First-principles data

compound & space group & method & remark & mean distance from Fe to its 12 nearest neighbours [Å] \\
\hline
FeCo & Amm2 & GGA-PBEsol & doubtful & 2.416 \\